Crystal  Space group  Method  Remark  Highest zone-center phonon [cm⁻¹]
TaZrCN  P4/mmm, no. 123  DFT (PBEsol)  without LO-TO splitting  610
CdNiBa2C6  Fm-3m, no. 225  MACE-MPA-0 (machine-learned potential)  without LO-TO splitting  488